Relaxed structures from a DFT study of interstitial H at the threading edge (a-type) dislocation in GaN (P63mc)

They can include metastable forms and reference structures, such as a clean host or a free molecule. Learned potentials proposed many of the starting structures, and made any amorphous part.

The defect in the dipole's cell (Ga340HN340, charge -3), relaxed in r2SCAN:
681
Lattice="27.1075 0 -0.0001 1.6682 27.6389 -0.0003 0 0 10.3674" pbc="T T T"
Ga 19.425 0.138 0.004
Ga 22.759 0.136 0.003
Ga 16.049 0.32 0.005
Ga 26.16 0.318 0.004
Ga 2.441 0.497 0.005
Ga 12.635 0.574 0.002
Ga 5.825 0.672 0.016
Ga 9.217 0.804 0.005
Ga 17.831 2.933 0.001
Ga 21.113 2.868 0.001
Ga 24.398 2.911 0
Ga 11.07 3.365 0.004
Ga 7.413 3.524 0.033
Ga 19.553 5.643 0
Ga 22.746 5.626 0.001
Ga 21.186 8.403 0.004
Ga 24.288 8.42 0.003
Ga 18.101 8.476 0.003
Ga 27.38 8.523 0
Ga 15.061 8.636 0
Ga 19.678 11.23 0.002
Ga 22.728 11.187 0.003
Ga 25.777 11.26 0.002
Ga 16.664 11.383 0
Ga 24.23 13.998 -0.001
Ga 27.24 14.159 0.001
Ga 3.118 14.388 -0.001
Ga 12.231 14.543 0
Ga 1.555 17.118 0.001
Ga 4.584 17.294 0.003
Ga 13.772 17.285 0.002
Ga 7.648 17.386 0.002
Ga 10.72 17.383 0.003
Ga 2.964 20.011 0.005
Ga 15.385 20.022 0
Ga 6.071 20.131 0.005
Ga 12.303 20.138 0.005
Ga 9.192 20.175 0.005
Ga 20.616 22.157 0.03
Ga 17.257 22.663 -0.001
Ga 28.255 22.669 -0.001
Ga 4.372 22.812 0.005
Ga 14.023 22.847 0.003
Ga 7.601 22.916 0.005
Ga 10.813 22.929 0.005
Ga 22.744 24.949 0.012
Ga 19.303 25.137 0.012
Ga 26.26 25.225 0.006
Ga 2.547 25.411 0.006
Ga 15.873 25.441 0.003
Ga 5.893 25.563 0.007
Ga 12.515 25.638 0.003
Ga 9.22 25.676 0.005
Ga 10.274 6.424 0.082
N 2.039 5.83 1.95
N 5.199 6.043 1.923
N 10.19 6.341 1.899
N 21.185 8.413 1.95
N 24.28 8.429 1.949
N 18.106 8.49 1.948
N 27.363 8.539 1.944
N 3.289 8.739 1.929
N 15.069 8.658 1.942
N 6.251 8.998 1.908
N 12.125 8.953 1.914
N 9.122 9.125 1.893
N 19.686 11.243 1.941
N 22.727 11.198 1.941
N 25.767 11.275 1.941
N 16.678 11.405 1.941
N 1.669 11.459 1.938
N 13.712 11.649 1.934
N 4.651 11.697 1.928
N 10.705 11.835 1.922
N 7.651 11.872 1.911
N 21.211 13.982 1.93
N 24.23 14.003 1.932
N 18.216 14.142 1.934
N 27.225 14.183 1.938
N 3.101 14.416 1.938
N 15.247 14.38 1.939
N 6.121 14.588 1.933
N 9.186 14.636 1.933
N 12.24 14.561 1.937
N 22.708 16.712 1.907
N 19.745 16.846 1.916
N 25.681 16.888 1.93
N 1.547 17.14 1.942
N 16.787 17.122 1.938
N 4.576 17.314 1.943
N 13.777 17.302 1.942
N 7.645 17.401 1.943
N 10.723 17.398 1.944
N 21.277 19.507 1.866
N 24.105 19.557 1.905
N 18.397 19.844 1.927
N 27.03 19.854 1.938
N 2.97 20.023 1.946
N 15.375 20.032 1.942
N 6.07 20.137 1.95
N 12.3 20.146 1.95
N 25.033 22.479 1.942
N 19.432 0.126 1.974
N 22.761 0.116 1.973
N 16.042 0.308 1.97
N 26.159 0.284 1.966
N 2.438 0.457 1.965
N 12.637 0.537 1.968
N 5.835 0.662 1.977
N 9.221 0.772 1.977
N 17.834 2.92 1.966
N 21.113 2.86 1.965
N 24.392 2.893 1.964
N 0.62 3.028 1.961
N 14.495 3.086 1.965
N 3.987 3.198 1.96
N 11.081 3.325 1.97
N 7.46 3.504 1.982
N 19.555 5.645 1.958
N 22.741 5.625 1.957
N 16.374 5.747 1.955
N 25.939 5.686 1.955
N 13.202 5.934 1.952
N 9.19 20.181 1.951
N 20.524 22.369 1.971
N 17.251 22.656 1.959
N 28.263 22.663 1.952
N 4.374 22.803 1.957
N 14.022 22.839 1.959
N 7.598 22.906 1.959
N 10.81 22.921 1.96
N 22.773 24.938 1.989
N 19.268 25.174 1.975
N 26.269 25.192 1.97
N 2.551 25.38 1.964
N 15.862 25.417 1.966
N 5.895 25.544 1.966
N 12.512 25.616 1.967
N 9.214 25.655 1.968
H 21.253 20.48 2.204
Ga 19.746 18.659 2.545
Ga 18.847 21.66 2.546
Ga 19.46 1.98 2.595
Ga 22.756 1.973 2.594
Ga 16.118 2.143 2.594
Ga 26.101 2.119 2.595
Ga 2.362 2.292 2.595
Ga 12.72 2.376 2.594
Ga 5.79 2.546 2.603
Ga 9.211 2.679 2.594
Ga 21.141 4.705 2.596
Ga 24.361 4.739 2.594
Ga 17.929 4.765 2.594
Ga 0.497 4.865 2.592
Ga 14.706 4.922 2.59
Ga 3.749 5.033 2.591
Ga 11.442 5.157 2.583
Ga 7.127 5.506 2.622
Ga 19.619 7.485 2.597
Ga 22.739 7.464 2.596
Ga 25.864 7.525 2.595
Ga 16.523 7.588 2.594
Ga 1.86 7.658 2.589
Ga 4.896 7.84 2.564
Ga 13.468 7.769 2.582
Ga 7.754 7.864 2.593
Ga 10.535 8.069 2.563
Ga 21.194 10.245 2.595
Ga 18.134 10.325 2.594
Ga 24.271 10.26 2.595
Ga 27.332 10.368 2.591
Ga 15.113 10.496 2.589
Ga 3.246 10.556 2.584
Ga 6.218 10.769 2.575
Ga 12.143 10.752 2.584
Ga 9.153 10.89 2.565
Ga 22.725 13.018 2.59
Ga 19.672 13.068 2.59
Ga 25.776 13.096 2.591
Ga 16.664 13.239 2.589
Ga 1.679 13.283 2.59
Ga 4.664 13.505 2.587
Ga 13.69 13.472 2.59
Ga 10.69 13.636 2.587
Ga 7.665 13.657 2.585
Ga 21.19 15.79 2.58
Ga 24.235 15.81 2.581
Ga 18.193 15.971 2.577
Ga 27.238 16.004 2.592
Ga 3.112 16.24 2.592
Ga 15.232 16.216 2.59
Ga 6.133 16.399 2.592
Ga 9.184 16.448 2.593
Ga 12.226 16.382 2.593
Ga 22.682 18.488 2.56
Ga 25.656 18.692 2.59
Ga 1.499 18.971 2.593
Ga 16.837 18.968 2.585
Ga 4.551 19.139 2.595
Ga 13.812 19.135 2.593
Ga 7.642 19.226 2.595
Ga 10.738 19.225 2.595
Ga 26.749 21.666 2.593
Ga 2.809 21.845 2.594
Ga 15.596 21.859 2.584
Ga 6.013 21.968 2.594
Ga 9.208 22.015 2.594
Ga 12.397 21.979 2.593
Ga 20.919 24.106 2.573
Ga 24.6 24.27 2.598
Ga 17.502 24.467 2.584
Ga 28.024 24.476 2.594
Ga 4.266 24.633 2.594
Ga 7.578 24.748 2.594
Ga 14.142 24.674 2.59
Ga 10.853 24.765 2.593
Ga 22.752 26.827 2.594
Ga 19.359 27 2.588
Ga 26.174 27.022 2.596
Ga 2.463 27.207 2.597
Ga 15.951 27.247 2.594
Ga 5.852 27.39 2.597
Ga 9.214 27.518 2.594
Ga 12.546 27.474 2.592
Ga 23.852 21.234 2.706
N 24.36 4.749 4.55
N 0.491 4.876 4.546
N 14.692 4.935 4.546
N 3.738 5.04 4.546
N 6.966 5.187 4.515
N 11.409 5.176 4.542
N 19.622 7.479 4.542
N 22.739 7.461 4.542
N 25.859 7.521 4.539
N 16.533 7.576 4.537
N 1.848 7.653 4.529
N 4.881 7.821 4.503
N 13.495 7.756 4.522
N 7.818 8.07 4.51
N 10.592 8.095 4.477
N 21.192 10.231 4.536
N 24.271 10.248 4.536
N 18.129 10.307 4.535
N 27.333 10.354 4.531
N 3.244 10.54 4.524
N 15.111 10.475 4.531
N 12.151 10.745 4.516
N 6.212 10.797 4.505
N 9.193 10.971 4.482
N 19.66 13.046 4.527
N 22.727 13.001 4.528
N 25.788 13.076 4.528
N 16.649 13.215 4.53
N 1.69 13.266 4.53
N 4.67 13.501 4.524
N 13.68 13.455 4.528
N 7.67 13.667 4.516
N 10.697 13.651 4.518
N 21.184 15.762 4.513
N 24.257 15.78 4.513
N 18.172 15.941 4.516
N 27.249 15.987 4.528
N 3.121 16.227 4.533
N 15.218 16.193 4.531
N 6.138 16.394 4.531
N 9.184 16.445 4.531
N 12.221 16.376 4.531
N 22.709 18.435 4.471
N 19.747 18.634 4.479
N 25.64 18.683 4.516
N 16.837 18.939 4.528
N 1.492 18.956 4.536
N 4.549 19.132 4.54
N 13.812 19.122 4.538
N 7.642 19.221 4.541
N 10.738 19.218 4.541
N 23.563 21.295 4.526
N 18.822 21.627 4.527
N 26.687 21.662 4.548
N 2.789 21.843 4.549
N 15.598 21.852 4.546
N 12.4 21.976 4.55
N 19.459 2.008 4.56
N 22.758 1.996 4.559
N 26.092 2.142 4.554
N 16.12 2.178 4.556
N 2.338 2.308 4.553
N 12.724 2.413 4.559
N 5.726 2.465 4.561
N 9.238 2.673 4.573
N 21.141 4.714 4.551
N 17.925 4.776 4.55
N 6.007 21.969 4.55
N 9.209 22.014 4.55
N 20.948 24.238 4.555
N 24.591 24.288 4.566
N 17.504 24.498 4.559
N 28.009 24.488 4.557
N 4.253 24.639 4.556
N 14.144 24.688 4.557
N 7.578 24.754 4.557
N 10.856 24.768 4.556
N 22.757 26.866 4.571
N 26.17 27.05 4.56
N 19.359 27.058 4.559
N 2.451 27.228 4.557
N 15.952 27.282 4.56
N 5.829 27.381 4.559
N 9.218 27.517 4.563
N 12.551 27.487 4.563
Ga 5.386 6.024 5.117
Ga 6.312 8.935 5.113
Ga 9.141 9.169 5.113
Ga 22.762 0.144 5.187
Ga 19.426 0.155 5.189
Ga 16.035 0.346 5.191
Ga 26.159 0.316 5.188
Ga 2.439 0.493 5.187
Ga 12.629 0.579 5.186
Ga 5.821 0.662 5.18
Ga 9.216 0.799 5.182
Ga 17.828 2.939 5.185
Ga 21.113 2.873 5.186
Ga 24.399 2.913 5.184
Ga 0.628 3.057 5.18
Ga 14.482 3.116 5.183
Ga 3.999 3.238 5.169
Ga 11.049 3.371 5.181
Ga 7.393 3.508 5.157
Ga 19.55 5.645 5.185
Ga 22.746 5.627 5.185
Ga 16.352 5.749 5.181
Ga 25.957 5.691 5.181
Ga 2.088 5.834 5.168
Ga 13.147 5.95 5.174
Ga 10.098 6.437 5.24
Ga 21.186 8.402 5.187
Ga 24.29 8.418 5.186
Ga 18.1 8.475 5.186
Ga 27.385 8.521 5.181
Ga 15.06 8.635 5.181
Ga 3.337 8.695 5.168
Ga 12.12 8.929 5.175
Ga 19.677 11.226 5.187
Ga 22.729 11.182 5.187
Ga 25.782 11.253 5.186
Ga 1.692 11.427 5.18
Ga 16.664 11.382 5.184
Ga 13.698 11.623 5.18
Ga 4.67 11.662 5.166
Ga 7.659 11.845 5.16
Ga 10.711 11.835 5.168
Ga 21.203 13.961 5.184
Ga 24.242 13.978 5.186
Ga 18.199 14.12 5.184
Ga 27.242 14.159 5.184
Ga 3.119 14.389 5.181
Ga 15.23 14.358 5.183
Ga 12.234 14.549 5.182
Ga 6.13 14.565 5.178
Ga 9.185 14.619 5.177
Ga 22.721 16.664 5.186
Ga 19.722 16.811 5.182
Ga 25.687 16.873 5.182
Ga 1.556 17.119 5.185
Ga 16.776 17.103 5.182
Ga 4.584 17.296 5.186
Ga 13.772 17.287 5.186
Ga 7.648 17.387 5.185
Ga 10.721 17.385 5.186
Ga 24.067 19.57 5.163
Ga 18.421 19.823 5.188
Ga 27.008 19.837 5.186
Ga 2.961 20.011 5.189
Ga 15.393 20.019 5.189
Ga 6.07 20.131 5.189
Ga 12.308 20.138 5.189
Ga 9.193 20.175 5.189
Ga 24.928 22.458 5.172
Ga 17.267 22.666 5.192
Ga 28.226 22.663 5.182
Ga 4.362 22.809 5.188
Ga 14.037 22.845 5.187
Ga 7.6 22.914 5.188
Ga 10.819 22.927 5.188
Ga 22.755 24.985 5.202
Ga 19.259 25.236 5.209
Ga 26.253 25.218 5.191
Ga 2.542 25.406 5.189
Ga 15.868 25.445 5.19
Ga 5.889 25.558 5.188
Ga 12.516 25.635 5.186
Ga 9.22 25.672 5.187
Ga 21.283 19.274 5.318
Ga 20.346 22.562 5.294
N 9.203 9.227 7.041
N 26.159 0.284 7.15
N 2.438 0.457 7.148
N 5.825 0.619 7.15
N 17.83 2.924 7.15
N 21.113 2.862 7.149
N 24.395 2.895 7.148
N 0.624 3.031 7.144
N 14.482 3.093 7.148
N 3.995 3.2 7.142
N 11.059 3.328 7.15
N 7.433 3.41 7.143
N 19.55 5.645 7.142
N 22.744 5.625 7.142
N 16.354 5.749 7.14
N 25.953 5.687 7.14
N 2.079 5.834 7.131
N 13.144 5.944 7.132
N 5.325 6.049 7.104
N 9.993 6.334 7.102
N 21.186 8.412 7.134
N 24.284 8.428 7.132
N 18.104 8.489 7.132
N 27.372 8.536 7.127
N 3.311 8.726 7.112
N 15.064 8.656 7.126
N 12.116 8.941 7.101
N 6.22 9.034 7.054
N 19.686 11.243 7.125
N 22.727 11.197 7.125
N 25.768 11.271 7.125
N 16.679 11.404 7.125
N 1.67 11.454 7.12
N 13.714 11.644 7.117
N 4.635 11.709 7.104
N 7.655 11.886 7.096
N 10.733 11.867 7.1
N 21.211 13.982 7.114
N 24.233 13.998 7.117
N 18.217 14.143 7.119
N 27.226 14.179 7.121
N 3.097 14.419 7.12
N 15.248 14.378 7.122
N 6.117 14.593 7.116
N 9.189 14.643 7.116
N 12.25 14.572 7.119
N 22.72 16.7 7.101
N 19.74 16.853 7.104
N 25.685 16.88 7.112
N 1.547 17.141 7.125
N 16.786 17.118 7.119
N 4.574 17.315 7.126
N 13.78 17.305 7.126
N 7.644 17.403 7.127
N 10.725 17.4 7.127
N 24.114 19.534 7.071
N 21.3 19.552 7.1
N 18.397 19.839 7.107
N 27.029 19.852 7.125
N 2.968 20.021 7.13
N 15.379 20.031 7.127
N 6.07 20.136 7.133
N 12.302 20.146 7.133
N 9.19 20.181 7.134
N 20.441 22.456 7.111
N 25.005 22.468 7.115
N 17.251 22.654 7.133
N 28.251 22.659 7.133
N 4.369 22.799 7.139
N 14.023 22.838 7.14
N 7.597 22.903 7.142
N 10.811 22.918 7.142
N 2.548 25.378 7.147
N 15.86 25.419 7.15
N 5.89 25.531 7.147
N 19.43 0.131 7.158
N 22.762 0.119 7.157
N 16.036 0.319 7.155
N 12.632 0.543 7.151
N 9.218 0.76 7.159
N 22.772 24.944 7.175
N 19.261 25.2 7.168
N 26.265 25.187 7.154
N 9.214 25.646 7.15
N 12.513 25.612 7.15
Ga 11.365 5.177 7.732
Ga 10.524 8.055 7.729
Ga 19.458 1.984 7.78
Ga 22.757 1.975 7.78
Ga 26.102 2.12 7.779
Ga 16.112 2.152 7.78
Ga 2.358 2.291 7.78
Ga 5.743 2.449 7.796
Ga 12.711 2.384 7.778
Ga 9.227 2.648 7.787
Ga 21.14 4.706 7.779
Ga 24.367 4.74 7.778
Ga 17.919 4.768 7.777
Ga 0.513 4.867 7.776
Ga 14.673 4.93 7.766
Ga 3.766 5.034 7.771
Ga 19.618 7.485 7.781
Ga 22.741 7.465 7.781
Ga 25.868 7.525 7.779
Ga 16.52 7.588 7.778
Ga 1.868 7.661 7.775
Ga 13.465 7.77 7.771
Ga 4.911 7.85 7.769
Ga 21.194 10.245 7.779
Ga 18.134 10.325 7.779
Ga 24.271 10.259 7.779
Ga 27.332 10.366 7.777
Ga 15.115 10.495 7.774
Ga 3.243 10.552 7.768
Ga 12.146 10.749 7.765
Ga 6.193 10.832 7.763
Ga 9.191 10.977 7.769
Ga 22.725 13.019 7.776
Ga 19.672 13.069 7.775
Ga 25.778 13.093 7.778
Ga 16.665 13.239 7.775
Ga 1.679 13.28 7.774
Ga 4.657 13.518 7.772
Ga 13.691 13.47 7.773
Ga 7.664 13.675 7.77
Ga 10.702 13.66 7.775
Ga 21.188 15.796 7.768
Ga 24.241 15.806 7.779
Ga 18.196 15.976 7.775
Ga 27.24 16 7.775
Ga 3.111 16.242 7.777
Ga 15.232 16.214 7.775
Ga 6.132 16.404 7.777
Ga 12.23 16.389 7.779
Ga 9.184 16.454 7.777
Ga 22.673 18.499 7.779
Ga 19.781 18.7 7.778
Ga 25.654 18.685 7.778
Ga 1.498 18.971 7.779
Ga 16.842 18.962 7.774
Ga 4.55 19.14 7.779
Ga 13.814 19.137 7.779
Ga 7.641 19.227 7.779
Ga 10.739 19.227 7.779
Ga 18.837 21.635 7.782
Ga 26.732 21.664 7.776
Ga 2.803 21.843 7.775
Ga 15.596 21.859 7.775
Ga 6.01 21.967 7.777
Ga 9.208 22.014 7.777
Ga 12.397 21.979 7.776
Ga 20.929 24.135 7.818
Ga 24.598 24.258 7.788
Ga 17.501 24.465 7.776
Ga 28.021 24.472 7.778
Ga 4.262 24.626 7.778
Ga 7.577 24.743 7.778
Ga 14.142 24.672 7.776
Ga 10.854 24.76 7.777
Ga 22.753 26.833 7.783
Ga 19.354 27.015 7.792
Ga 26.173 27.02 7.779
Ga 2.461 27.205 7.78
Ga 15.948 27.25 7.78
Ga 5.839 27.366 7.783
Ga 9.216 27.502 7.779
Ga 12.548 27.468 7.777
Ga 6.855 5.113 7.864
Ga 7.767 8.372 7.855
Ga 23.816 21.202 7.876
N 7.769 8.091 9.643
N 10.582 8.09 9.643
N 19.46 1.997 9.744
N 22.757 1.991 9.743
N 26.093 2.144 9.737
N 16.128 2.162 9.742
N 2.339 2.311 9.736
N 12.733 2.406 9.743
N 21.142 4.711 9.734
N 24.359 4.748 9.732
N 17.931 4.771 9.732
N 0.491 4.877 9.725
N 14.711 4.924 9.721
N 3.731 5.041 9.711
N 11.464 5.15 9.686
N 6.926 5.196 9.685
N 19.622 7.478 9.726
N 22.738 7.46 9.726
N 25.857 7.522 9.722
N 16.533 7.575 9.721
N 1.843 7.653 9.712
N 4.871 7.83 9.688
N 13.493 7.752 9.71
N 21.191 10.232 9.72
N 24.269 10.25 9.72
N 18.129 10.307 9.719
N 27.33 10.357 9.716
N 3.242 10.543 9.705
N 15.111 10.475 9.715
N 12.148 10.744 9.696
N 6.205 10.795 9.687
N 9.186 10.936 9.684
N 19.663 13.049 9.712
N 22.724 13.005 9.712
N 25.779 13.085 9.715
N 16.651 13.216 9.715
N 1.688 13.266 9.713
N 4.67 13.501 9.707
N 13.679 13.452 9.711
N 10.693 13.64 9.705
N 7.67 13.66 9.7
N 21.182 15.772 9.696
N 24.231 15.807 9.708
N 18.184 15.949 9.71
N 27.247 15.985 9.712
N 3.12 16.226 9.717
N 15.217 16.188 9.715
N 6.139 16.392 9.715
N 9.183 16.442 9.715
N 12.219 16.371 9.717
N 22.644 18.517 9.686
N 19.759 18.651 9.69
N 25.646 18.675 9.705
N 16.815 18.927 9.713
N 1.498 18.955 9.721
N 4.552 19.13 9.724
N 13.802 19.119 9.723
N 7.642 19.22 9.725
N 10.734 19.216 9.725
N 23.717 21.294 9.694
N 18.716 21.632 9.719
N 26.739 21.668 9.73
N 2.808 21.844 9.731
N 15.564 21.857 9.733
N 6.012 21.969 9.733
N 9.206 22.014 9.734
N 12.388 21.977 9.733
N 17.498 24.498 9.743
N 28.019 24.493 9.741
N 4.258 24.642 9.74
N 14.14 24.691 9.742
N 7.578 24.756 9.741
N 10.854 24.771 9.74
N 26.173 27.054 9.742
N 2.454 27.232 9.74
N 15.954 27.279 9.744
N 5.833 27.387 9.744
N 9.218 27.523 9.747
N 12.55 27.49 9.747
N 5.733 2.475 9.752
N 9.247 2.683 9.758
N 20.971 24.126 9.777
N 24.61 24.291 9.752
N 22.758 26.85 9.757
N 19.37 27.012 9.756
Ga 21.266 19.798 10.242
Ga 19.745 16.869 10.347
Ga 24.069 19.567 10.347
Ga 18.409 19.825 10.349
Ga 0.627 3.058 10.366
Ga 14.493 3.105 10.366
Ga 3.995 3.243 10.364
Ga 16.363 5.745 10.364
Ga 25.955 5.691 10.365
Ga 2.082 5.834 10.361
Ga 13.187 5.936 10.361
Ga 5.336 6.042 10.363
Ga 3.322 8.703 10.36
Ga 6.276 8.943 10.366
Ga 12.116 8.931 10.357
Ga 9.136 9.123 10.357
Ga 1.69 11.43 10.366
Ga 13.694 11.622 10.364
Ga 4.667 11.663 10.363
Ga 7.657 11.838 10.353
Ga 10.704 11.822 10.363
Ga 21.203 13.977 10.365
Ga 18.204 14.13 10.364
Ga 15.229 14.355 10.366
Ga 6.131 14.561 10.364
Ga 9.183 14.615 10.364
Ga 22.684 16.744 10.35
Ga 25.683 16.871 10.365
Ga 16.779 17.1 10.363
Ga 27.012 19.839 10.363
Ga 24.999 22.467 10.35
